First-principles data

According to DFT (r2SCAN), Sr₂RhAg₃Sn₄ [P-4m2] has a density of 7.23 g/cm³.